r2SCAN meta-GGA gives an O atom (bonded to 2 In and 1 Zn; 3.49 Å from the defect) at interstitial H (charge -1; as a hydroxyl; nearest metals In at 2.7 Å, In at 2.8 Å, Ga at 3.2 Å, In at 3.5 Å and Zn at 3.5 Å) in amorphous InGaZnO4 (cooled at 270 K/ps) (remark: such values missed their lab check; a learned potential made the glass; it may ionize in a larger cell; metals trap two of the electrons, and in HSE06 such forms are almost never as stable as charge +1) a ¹⁷O quadrupolar coupling constant C_Q of -5.20 MHz and an electric-field-gradient (EFG) asymmetry η of 0.65.